* gas-phase dissociative electron attachment e⁻ + ZrCl3(SMe) → ZrCl3 + SMe⁻: r²SCAN-D4//ωB97X-D3(BJ) (remark: not checked against measurements) thermochemical onset at 0 K 1.84 eV
* a-InGaZnO4 functionalized with OH at 6.9 groups/nm², surface O atom (bonded to Zn and Ga, and to Si of the adsorbate; 0.4 Å below the adsorbate-free surface's top heavy atom) beside reacted SiHCl3 (split into Cl2HSi (on O) and Cl (on Ga)), coverage 0.86 per nm²: r²SCAN on r²SCAN+rVV10 geometries (remark: one small patch, and a learned potential made the glass; the surface is metastable, as it has a lower form; other products may be lower) Bader charge on O in the ground state -1.48 e, Bader charge of O with the core hole (hole charge included) -0.88 e
* adsorbate-free Al(111), O atom (bonded to 3 Al of the surface; one of 3 alike) of reacted O3 (split into 3 × O (on Al)), coverage 0.91 per nm²: PBEsol ΔSCF on r²SCAN+rVV10 geometries (remark: its lab check passed, but had no case like this; other products may be lower) binding energy of the O 1s photoemission line (zero at the Fermi level, calibrated using one measured line) 531.25 eV
* MgAl2O4 (amorphous), reaction Al-O + H2O → Al-OH + H-O of one molecule with one Al-O bond, at one 1.83 Å bond picked for a low transition state, with the attacked Al bonded to 4 O, and the leaving O to 3 Al at angles of 112° and 131° to the bond: r²SCAN on r²SCAN+rVV10 geometries (remark: the same calculation in r2SCAN+rVV10 missed its lab check on reaction energies; a learned potential made the glass; other bonds change too; the search is unsure in glasses with a metal; includes a lasting rearrangement of the glass) ΔE_rxn (vs. free molecule + empty glass, negative = favourable) -0.30 eV
* gaseous SiF4(C2H4): PBE0-D3(BJ) molecular dipole 0.45 D, HOMO eigenvalue -8.12 eV, computed H-L gap 7.73 eV, zero-point vibrational energy 169.4 kJ/mol, standard molar entropy S°_m(298 K) 412 J/(mol K), harmonic frequency of the strongest IR band 1027 cm⁻¹
* La-doped wurtzite GaN with La on 16.7% of cation sites, (0001) film at +2% biaxial strain, one quasi-random Ga40La8N48 cell, lowest unconstrained path found for polarization reversal in 48 formula units: HSE06 on r²SCAN+rVV10 geometries computed electronic band gap (at the transition state) 2.32 eV
* beta-Ga2O3 (C2/m), S on O's site, charge +2, on the O site with 3 Ga at 1.84 to 1.94 Å: DFT (r2SCAN) (remark: such values missed their lab check, which had only other elements) initial-state Ga 2p core-level shift ΔE_B with respect to the perfect crystal for the atom at 2.2 Å from the defect centre 1.17 eV, initial-state Ga 2p core-level shift ΔE_B with respect to the perfect crystal for the atom at 2.4 Å from the defect centre 0.92 eV, initial-state Ga 2p core-level shift ΔE_B with respect to the perfect crystal for the atom at 2.7 Å from the defect centre 1.11 eV, initial-state Ga 2p core-level shift ΔE_B with respect to the perfect crystal for the atom at 2.9 Å from the defect centre 1.08 eV, initial-state Ga 2p ΔBE referenced to the defect-free host (1 atom, distance to defect center 3.1 Å, algebraic minimum over 2 nonequivalent sites at that distance) 0.68 eV, initial-state Ga 2p core-level binding energy shift relative to the pristine crystal for an atom 3.1 Å from the defect center (higher value of 2 inequivalent site types at that distance) 1.05 eV
* quartz-type germanium dioxide, Ge-site B (B_Ge), charge +1, spin 1, about C1 symmetry, nucleus: Ge with 4 O at 1.73 to 1.81 Å, 3.35 Å from the atom with the most spin: hybrid DFT (HSE06) (remark: a lower, rearranged state exists; the isotropic part lacks core polarization) isotropic ⁷³Ge hyperfine constant 5.24 MHz, ⁷³Ge anisotropic hf coupling A_aniso (A∥ = A_iso + 2A_aniso) -0.06 MHz
* clean NiAl(110) surface after uptake of 13.0 Cl atoms/nm², reaction HCl(g) → Cl(surface) + 1/2 H2(g), 0.92 nm² cell: r²SCAN+rVV10 (remark: this method missed its lab check; a rebuilt layer, which a real surface needn't reach) mean ΔE_rxn from zero up to this coverage -1.10 eV
* exit-channel complex of the gas-phase SiH2I2 + Al(CH3)3 → SiH2ICH3 + Al(CH3)2I ligand exchange, singlet: ωB97X-D3(BJ) Al–I distance (bond formed in the reaction) 2.52 Å, Mayer bond order of the Al–I bond formed in the reaction 0.98
* 2×1-reconstructed clean Si(001), reaction SiH3Cl(g) → SiH2Cl* + H* (dissociative adsorption; SiH2Cl goes to the Ge atom and H to the Si atom) at neighbouring atoms of two dimers in one row (bare Si and bare Ge), 2.36 nm² cell: r²SCAN+rVV10 (remark: not checked against measurements; a state with two lone dangling bonds may have a lower, spin-polarized form) reaction energy relative to the separated reactants -1.85 eV
* titanium disilicide (TiSi2) (Fddd), V_TiV_Si, with a the shortest axis and c the longest: DFT-PBEsol (remark: not checked against measurements) complex binding energy for Si vacancy and Ti vacancy (positive if bound) 0.54 eV